Relaxed structures from a DFT study of interstitial Ge at the 90° Shockley partial in Ge (Fd-3m)

They can include metastable forms and reference structures, such as a clean host or a free molecule. Learned potentials proposed many of the starting structures, and made any amorphous part.

The defect in the dipole's cell (Ge577, charge +1), relaxed in r2SCAN:
577
Lattice="19.6666 -19.7399 -0.006 21.9507 19.7399 -0.0039 0 0 16.0607" pbc="T T T"
Ge 17.166 -13.576 0.035
Ge 24.101 -13.559 0.043
Ge 19.483 -12.751 0.035
Ge 26.368 -12.688 0.035
Ge 12.445 -10.305 0.029
Ge 19.449 -10.287 -0.004
Ge 14.781 -9.465 -0.004
Ge 10.131 -6.045 0.05
Ge 34.387 6.922 0.044
Ge 27.409 9.461 0.002
Ge 22.745 10.279 -0.003
Ge 29.748 10.293 0.032
Ge 15.842 12.693 0.042
Ge 22.717 12.741 0.035
Ge 18.099 13.593 0.03
Ge 25.028 13.565 0.045
Ge 21.936 -16.861 0.096
Ge 17.302 -16.04 0.058
Ge 7.799 -6.945 0.054
Ge 10.123 -3.522 0.072
Ge 33.176 -3 0.091
Ge 5.284 -2.87 0.111
Ge 39.663 -0.459 0.129
Ge 9.039 3.031 0.12
Ge 31.989 3.563 0.092
Ge 4.539 3.726 0.101
Ge 32.037 6.071 0.06
Ge 24.929 16.027 0.086
Ge 18.007 16.064 0.079
Ge 20.304 16.83 0.084
Ge 2.593 0.418 0.192
Ge 36.918 2.863 0.168
Ge 4.947 -0.41 0.264
Ge 32.592 -0.638 0.517
Ge 37.387 0.423 0.536
Ge 9.493 0.653 0.547
Ge 11.865 0.668 1.495
Ge 30.262 -0.673 1.6
Ge 16.442 -0.418 1.773
Ge 18.8 0.407 1.841
Ge 29.774 -10.219 1.948
Ge 32.085 -7.079 1.947
Ge 27.511 -6.2 1.937
Ge 27.558 -3.767 1.911
Ge 20.76 -3.707 1.918
Ge 13.728 -3.635 1.903
Ge 29.861 -3.056 1.903
Ge 16.128 -2.869 1.901
Ge 23.088 -2.866 1.916
Ge 23.329 -0.408 1.881
Ge 25.654 0.437 1.865
Ge 19.091 2.86 1.9
Ge 26.028 2.882 1.932
Ge 12.304 3.05 1.869
Ge 21.421 3.704 1.914
Ge 14.615 3.757 1.885
Ge 14.674 6.198 1.928
Ge 10.119 7.106 1.946
Ge 20.651 -13.572 2.05
Ge 15.985 -12.757 2.043
Ge 22.945 -12.74 2.043
Ge 15.961 -10.282 2.008
Ge 22.905 -10.284 2
Ge 18.29 -9.463 1.998
Ge 11.282 -9.432 2.04
Ge 25.196 -9.443 1.991
Ge 18.324 -6.996 1.959
Ge 25.212 -6.999 1.956
Ge 11.302 -6.92 2.043
Ge 20.652 -6.171 1.954
Ge 34.357 -6.228 2.037
Ge 13.659 -6.122 1.96
Ge 28.419 3.673 1.955
Ge 28.517 6.147 1.986
Ge 21.538 6.168 1.951
Ge 16.977 6.993 1.951
Ge 23.866 6.995 1.963
Ge 17.001 9.438 1.992
Ge 30.907 9.441 2.047
Ge 23.908 9.46 2
Ge 12.432 10.245 1.953
Ge 19.288 10.289 1.993
Ge 26.235 10.282 2.013
Ge 19.251 12.75 2.029
Ge 26.217 12.754 2.047
Ge 21.552 13.562 2.048
Ge 18.468 -16.868 2.089
Ge 20.762 -16.03 2.092
Ge 13.653 -13.579 2.074
Ge 6.591 -6.145 2.066
Ge 34.295 -3.788 2.098
Ge 6.516 -3.67 2.103
Ge 36.524 -2.87 2.11
Ge 8.834 -2.769 2.118
Ge 33.345 2.797 2.09
Ge 5.691 2.896 2.118
Ge 35.663 3.691 2.124
Ge 7.911 3.828 2.116
Ge 7.848 6.26 2.054
Ge 30.879 6.938 2.056
Ge 21.454 16.019 2.097
Ge 23.744 16.855 2.102
Ge 1.478 -0.422 2.193
Ge 40.738 0.409 2.151
Ge 6.066 0.445 2.289
Ge 36.148 -0.432 2.428
Ge 33.739 0.359 2.425
Ge 8.441 -0.326 2.482
Ge 12.928 -0.314 3.578
Ge 29.236 0.32 3.66
Ge 26.843 -0.418 3.8
Ge 15.324 0.423 3.757
Ge 28.626 -7.025 3.947
Ge 30.942 -6.319 3.946
Ge 30.941 -3.919 3.923
Ge 17.273 -3.704 3.918
Ge 24.205 -3.692 3.926
Ge 19.63 -2.88 3.922
Ge 26.521 -2.867 3.909
Ge 12.561 -2.765 3.902
Ge 19.898 -0.423 3.87
Ge 22.236 0.427 3.89
Ge 29.621 2.774 3.923
Ge 15.662 2.872 3.886
Ge 22.541 2.882 3.928
Ge 17.98 3.689 3.91
Ge 24.895 3.716 3.941
Ge 11.255 3.935 3.902
Ge 11.258 6.337 3.942
Ge 13.574 7.039 3.941
Ge 26.369 -12.688 4.05
Ge 19.454 -10.279 4.012
Ge 26.334 -10.254 4.003
Ge 14.787 -9.455 4.013
Ge 21.765 -9.452 4.003
Ge 28.625 -9.443 3.959
Ge 14.819 -6.97 3.974
Ge 21.796 -6.99 3.967
Ge 17.171 -6.171 3.962
Ge 24.105 -6.152 3.959
Ge 18.089 6.148 3.951
Ge 25.015 6.18 3.974
Ge 20.396 6.991 3.96
Ge 27.364 6.991 3.993
Ge 13.576 9.459 3.962
Ge 20.434 9.454 3.995
Ge 27.407 9.47 4.023
Ge 15.867 10.268 3.998
Ge 22.746 10.277 4.01
Ge 15.835 12.706 4.042
Ge 22.721 12.739 4.047
Ge 18.107 13.565 4.048
Ge 21.94 -16.858 4.106
Ge 17.283 -16.028 4.089
Ge 17.177 -13.565 4.057
Ge 24.101 -13.559 4.056
Ge 19.49 -12.743 4.051
Ge 12.445 -10.279 4.052
Ge 7.799 -6.94 4.071
Ge 10.133 -6.044 4.064
Ge 10.125 -3.521 4.087
Ge 33.16 -3.001 4.122
Ge 5.29 -2.868 4.122
Ge 36.922 2.875 4.127
Ge 9.038 3.03 4.136
Ge 32.068 3.526 4.081
Ge 4.543 3.728 4.114
Ge 32.062 6.052 4.063
Ge 34.393 6.961 4.069
Ge 29.746 10.3 4.052
Ge 25.031 13.565 4.058
Ge 18.011 16.02 4.101
Ge 24.936 16.026 4.098
Ge 20.282 16.859 4.105
Ge 39.625 -0.417 4.176
Ge 2.616 0.424 4.19
Ge 4.962 -0.407 4.27
Ge 37.267 0.424 4.354
Ge 32.689 -0.62 4.535
Ge 9.493 0.653 4.561
Ge 11.864 0.668 5.51
Ge 30.341 -0.648 5.575
Ge 16.435 -0.417 5.796
Ge 25.751 0.422 5.835
Ge 20.768 -3.702 5.934
Ge 27.586 -3.742 5.921
Ge 13.727 -3.633 5.92
Ge 29.898 -3.032 5.91
Ge 16.127 -2.868 5.919
Ge 23.099 -2.859 5.93
Ge 23.39 -0.406 5.876
Ge 18.79 0.409 5.869
Ge 19.084 2.862 5.92
Ge 26.061 2.874 5.932
Ge 12.303 3.05 5.885
Ge 28.463 3.646 5.937
Ge 21.411 3.707 5.933
Ge 14.614 3.758 5.902
Ge 14.672 6.199 5.947
Ge 15.966 -10.274 6.025
Ge 22.913 -10.274 6.016
Ge 29.772 -10.222 5.964
Ge 18.295 -9.457 6.015
Ge 25.205 -9.432 6.007
Ge 32.086 -7.085 5.963
Ge 18.329 -6.991 5.976
Ge 25.225 -6.986 5.971
Ge 20.658 -6.166 5.97
Ge 27.526 -6.182 5.951
Ge 13.66 -6.119 5.977
Ge 28.534 6.13 5.986
Ge 21.534 6.169 5.967
Ge 16.976 6.991 5.96
Ge 23.86 6.999 5.982
Ge 10.118 7.104 5.962
Ge 17.002 9.436 5.995
Ge 23.905 9.464 6.016
Ge 12.43 10.241 5.97
Ge 19.294 10.276 6.007
Ge 26.231 10.289 6.03
Ge 19.264 12.732 6.042
Ge 18.487 -16.851 6.101
Ge 20.777 -16.018 6.104
Ge 13.661 -13.578 6.08
Ge 20.662 -13.56 6.064
Ge 15.99 -12.747 6.06
Ge 22.955 -12.731 6.058
Ge 11.282 -9.419 6.061
Ge 11.301 -6.911 6.063
Ge 34.36 -6.245 6.052
Ge 6.589 -6.138 6.081
Ge 34.3 -3.811 6.107
Ge 6.516 -3.665 6.118
Ge 36.529 -2.893 6.114
Ge 8.835 -2.768 6.133
Ge 40.801 0.429 6.142
Ge 33.377 2.776 6.123
Ge 5.689 2.896 6.134
Ge 35.694 3.69 6.11
Ge 7.91 3.828 6.132
Ge 7.846 6.259 6.07
Ge 30.895 6.926 6.058
Ge 30.913 9.436 6.057
Ge 26.216 12.759 6.063
Ge 21.558 13.562 6.056
Ge 21.459 16.02 6.096
Ge 23.749 16.853 6.11
Ge 1.515 -0.42 6.184
Ge 36.152 -0.447 6.317
Ge 6.067 0.445 6.304
Ge 8.442 -0.325 6.497
Ge 33.772 0.33 6.477
Ge 12.921 -0.314 7.596
Ge 29.299 0.331 7.67
Ge 26.895 -0.411 7.812
Ge 15.315 0.423 7.775
Ge 30.957 -3.909 7.938
Ge 17.279 -3.701 7.934
Ge 24.22 -3.683 7.939
Ge 19.638 -2.877 7.937
Ge 26.538 -2.857 7.92
Ge 12.557 -2.765 7.919
Ge 19.925 -0.422 7.878
Ge 22.28 0.424 7.89
Ge 29.643 2.786 7.935
Ge 15.66 2.87 7.902
Ge 22.551 2.882 7.934
Ge 17.976 3.693 7.928
Ge 24.906 3.707 7.938
Ge 11.255 3.935 7.918
Ge 19.462 -10.271 8.027
Ge 26.337 -10.25 8.02
Ge 14.791 -9.45 8.029
Ge 21.773 -9.445 8.019
Ge 28.628 -9.437 7.975
Ge 14.822 -6.966 7.99
Ge 21.805 -6.983 7.982
Ge 28.632 -7.017 7.962
Ge 30.948 -6.311 7.962
Ge 17.174 -6.168 7.978
Ge 24.115 -6.143 7.975
Ge 18.085 6.153 7.968
Ge 25.019 6.174 7.981
Ge 11.257 6.337 7.959
Ge 13.571 7.045 7.96
Ge 20.396 6.987 7.977
Ge 27.369 6.982 7.992
Ge 20.437 9.446 8.01
Ge 13.573 9.467 7.984
Ge 27.408 9.465 8.03
Ge 15.874 10.25 8.007
Ge 22.745 10.279 8.026
Ge 15.852 12.679 8.044
Ge 21.938 -16.855 8.123
Ge 17.302 -16.013 8.104
Ge 17.189 -13.552 8.071
Ge 24.103 -13.556 8.073
Ge 19.499 -12.733 8.066
Ge 26.37 -12.685 8.067
Ge 12.45 -10.278 8.066
Ge 7.797 -6.936 8.082
Ge 10.131 -6.042 8.083
Ge 10.122 -3.52 8.105
Ge 33.19 -3.029 8.141
Ge 5.288 -2.867 8.138
Ge 39.715 -0.418 8.144
Ge 37.404 0.448 8.147
Ge 36.948 2.887 8.11
Ge 32.09 3.535 8.091
Ge 4.542 3.73 8.131
Ge 32.07 6.059 8.076
Ge 34.403 6.96 8.079
Ge 29.744 10.304 8.056
Ge 22.721 12.741 8.06
Ge 18.12 13.549 8.053
Ge 25.031 13.567 8.074
Ge 18.029 16 8.097
Ge 24.935 16.028 8.113
Ge 20.297 16.852 8.104
Ge 2.616 0.425 8.204
Ge 9.037 3.032 8.152
Ge 4.962 -0.406 8.286
Ge 32.763 -0.649 8.577
Ge 9.487 0.654 8.58
Ge 11.858 0.668 9.528
Ge 30.407 -0.63 9.6
Ge 16.439 -0.418 9.805
Ge 20.777 -3.699 9.948
Ge 27.595 -3.731 9.935
Ge 13.726 -3.634 9.936
Ge 29.906 -3.003 9.914
Ge 16.127 -2.868 9.933
Ge 23.112 -2.856 9.945
Ge 23.414 -0.404 9.892
Ge 18.798 0.41 9.872
Ge 25.785 0.422 9.85
Ge 19.09 2.863 9.931
Ge 26.056 2.877 9.938
Ge 12.302 3.049 9.901
Ge 21.42 3.706 9.945
Ge 28.444 3.656 9.93
Ge 14.613 3.755 9.917
Ge 15.97 -10.27 10.04
Ge 22.915 -10.272 10.033
Ge 29.774 -10.214 9.981
Ge 18.298 -9.454 10.03
Ge 25.207 -9.427 10.023
Ge 32.085 -7.055 9.991
Ge 18.333 -6.988 9.991
Ge 25.232 -6.98 9.987
Ge 20.663 -6.162 9.985
Ge 27.534 -6.172 9.967
Ge 13.659 -6.12 9.993
Ge 28.528 6.138 9.993
Ge 14.673 6.195 9.96
Ge 21.537 6.17 9.983
Ge 16.974 6.993 9.98
Ge 23.866 6.994 9.993
Ge 10.119 7.11 9.979
Ge 17 9.438 10.017
Ge 23.907 9.46 10.029
Ge 12.426 10.262 9.993
Ge 19.296 10.266 10.02
Ge 26.234 10.282 10.043
Ge 18.481 -16.854 10.121
Ge 20.773 -16.019 10.124
Ge 13.675 -13.579 10.089
Ge 20.66 -13.561 10.081
Ge 15.998 -12.742 10.074
Ge 22.954 -12.73 10.075
Ge 11.284 -9.427 10.076
Ge 11.302 -6.916 10.079
Ge 34.385 -6.279 10.051
Ge 6.589 -6.143 10.097
Ge 34.35 -3.862 10.102
Ge 6.513 -3.669 10.135
Ge 36.562 -2.891 10.09
Ge 36.348 -0.413 10.103
Ge 33.397 2.793 10.129
Ge 5.691 2.898 10.149
Ge 35.712 3.69 10.111
Ge 7.911 3.83 10.147
Ge 7.848 6.263 10.086
Ge 30.881 6.953 10.05
Ge 30.907 9.452 10.062
Ge 19.268 12.716 10.051
Ge 26.216 12.755 10.078
Ge 21.557 13.559 10.071
Ge 21.46 16.016 10.107
Ge 23.748 16.853 10.125
Ge 8.831 -2.768 10.151
Ge 1.515 -0.418 10.201
Ge 40.802 0.426 10.16
Ge 6.059 0.446 10.324
Ge 34.023 0.377 10.345
Ge 8.435 -0.325 10.516
Ge 12.924 -0.314 11.61
Ge 29.354 0.348 11.703
Ge 26.93 -0.417 11.833
Ge 15.32 0.423 11.787
Ge 17.277 -3.704 11.947
Ge 19.635 -2.879 11.948
Ge 26.553 -2.858 11.945
Ge 12.557 -2.764 11.934
Ge 19.919 -0.423 11.885
Ge 22.269 0.424 11.891
Ge 29.607 2.81 11.928
Ge 15.663 2.87 11.916
Ge 22.554 2.88 11.949
Ge 17.98 3.693 11.941
Ge 11.254 3.934 11.933
Ge 19.457 -10.278 12.043
Ge 26.345 -10.239 12.035
Ge 14.786 -9.459 12.044
Ge 21.769 -9.447 12.035
Ge 28.636 -9.417 11.991
Ge 14.819 -6.972 12.006
Ge 21.804 -6.985 11.997
Ge 28.647 -6.99 11.982
Ge 17.171 -6.173 11.992
Ge 30.954 -6.234 11.988
Ge 24.116 -6.143 11.99
Ge 30.954 -3.804 11.971
Ge 24.228 -3.682 11.957
Ge 32.009 3.594 12.039
Ge 24.911 3.706 11.953
Ge 18.088 6.153 11.984
Ge 25.021 6.173 11.997
Ge 11.257 6.335 11.973
Ge 13.572 7.038 11.971
Ge 20.397 6.992 11.995
Ge 27.371 6.977 12.01
Ge 13.575 9.458 11.992
Ge 20.434 9.454 12.033
Ge 27.408 9.461 12.048
Ge 15.871 10.257 12.031
Ge 22.746 10.276 12.041
Ge 21.943 -16.855 12.137
Ge 17.281 -16.024 12.123
Ge 17.177 -13.565 12.089
Ge 24.106 -13.552 12.089
Ge 19.491 -12.741 12.084
Ge 26.373 -12.677 12.082
Ge 12.45 -10.295 12.084
Ge 7.797 -6.942 12.1
Ge 10.13 -6.044 12.098
Ge 10.121 -3.521 12.12
Ge 33.238 -3.069 12.11
Ge 37.43 0.419 12.077
Ge 36.931 2.84 12.118
Ge 4.546 3.732 12.146
Ge 32.049 6.093 12.054
Ge 34.397 6.934 12.09
Ge 29.746 10.296 12.077
Ge 15.843 12.688 12.078
Ge 22.719 12.738 12.076
Ge 18.121 13.532 12.057
Ge 25.028 13.565 12.09
Ge 18.03 15.973 12.087
Ge 24.931 16.027 12.129
Ge 20.296 16.834 12.12
Ge 5.285 -2.869 12.156
Ge 39.723 -0.439 12.165
Ge 2.602 0.423 12.231
Ge 9.036 3.03 12.167
Ge 4.951 -0.408 12.307
Ge 33.728 -0.731 12.492
Ge 9.487 0.652 12.595
Ge 11.86 0.668 13.543
Ge 35.911 -0.632 13.61
Ge 16.441 -0.418 13.818
Ge 25.751 0.418 13.848
Ge 13.727 -3.634 13.949
Ge 16.127 -2.868 13.946
Ge 30.142 -0.475 13.855
Ge 23.389 -0.41 13.89
Ge 18.799 0.409 13.885
Ge 19.091 2.862 13.946
Ge 12.303 3.049 13.915
Ge 14.615 3.756 13.931
Ge 22.917 -10.271 14.047
Ge 29.769 -10.223 13.993
Ge 18.275 -9.483 14.044
Ge 25.209 -9.422 14.038
Ge 32.076 -7.083 13.988
Ge 18.318 -7.009 14.004
Ge 25.235 -6.973 14.004
Ge 20.65 -6.176 13.997
Ge 27.537 -6.154 13.987
Ge 13.658 -6.121 14.007
Ge 20.765 -3.71 13.959
Ge 27.62 -3.707 13.968
Ge 23.097 -2.865 13.955
Ge 29.931 -2.935 13.99
Ge 26.055 2.87 13.958
Ge 28.45 3.645 13.967
Ge 21.421 3.705 13.959
Ge 28.53 6.129 14.016
Ge 14.674 6.197 13.975
Ge 21.538 6.168 13.998
Ge 16.976 6.994 13.996
Ge 23.866 6.995 14.008
Ge 10.116 7.103 13.991
Ge 17 9.44 14.036
Ge 23.906 9.462 14.046
Ge 12.423 10.242 13.994
Ge 19.29 10.286 14.045
Ge 18.489 -16.858 14.121
Ge 20.78 -16.022 14.137
Ge 20.66 -13.563 14.096
Ge 15.942 -12.808 14.087
Ge 22.954 -12.73 14.09
Ge 15.939 -10.315 14.054
Ge 11.281 -9.43 14.088
Ge 11.301 -6.919 14.091
Ge 34.358 -6.282 14.097
Ge 6.588 -6.144 14.113
Ge 34.314 -3.864 14.14
Ge 36.55 -2.948 14.078
Ge 33.088 2.753 14.11
Ge 35.574 3.474 14.122
Ge 35.558 6.032 14.103
Ge 7.845 6.258 14.1
Ge 30.889 6.926 14.08
Ge 30.909 9.433 14.084
Ge 26.234 10.282 14.059
Ge 19.254 12.745 14.083
Ge 26.215 12.755 14.094
Ge 21.555 13.555 14.089
Ge 21.458 16.009 14.125
Ge 23.744 16.852 14.144
Ge 6.512 -3.669 14.151
Ge 8.831 -2.769 14.166
Ge 1.491 -0.422 14.233
Ge 40.765 0.421 14.189
Ge 5.688 2.895 14.165
Ge 7.908 3.826 14.162
Ge 32.426 0.334 14.273
Ge 6.056 0.443 14.341
Ge 8.434 -0.326 14.532
Ge 35.239 0.708 15.513
Ge 12.927 -0.314 15.624
Ge 15.323 0.422 15.801
Ge 29.03 0.363 15.849
Ge 12.559 -2.765 15.948
Ge 19.917 -0.425 15.898
Ge 26.714 -0.419 15.915
Ge 22.267 0.422 15.907
Ge 15.664 2.87 15.931
Ge 11.256 3.936 15.947
Ge 26.335 -10.253 16.049
Ge 21.761 -9.457 16.048
Ge 28.625 -9.44 16.003
Ge 14.817 -6.977 16.018
Ge 21.791 -6.996 16.011
Ge 28.626 -7.021 15.993
Ge 30.94 -6.316 15.99
Ge 17.169 -6.175 16.006
Ge 24.099 -6.156 16.005
Ge 30.954 -3.913 15.986
Ge 17.275 -3.706 15.96
Ge 24.196 -3.7 15.972
Ge 19.634 -2.882 15.962
Ge 26.506 -2.875 15.963
Ge 29.549 2.794 16.014
Ge 22.551 2.879 15.965
Ge 17.981 3.692 15.956
Ge 24.907 3.707 15.971
Ge 18.088 6.152 15.999
Ge 25.021 6.173 16.012
Ge 11.259 6.338 15.987
Ge 13.573 7.043 15.985
Ge 20.397 6.991 16.009
Ge 27.371 6.979 16.028
Ge 13.575 9.465 16.005
Ge 20.433 9.454 16.046
Ge 15.873 10.26 16.051
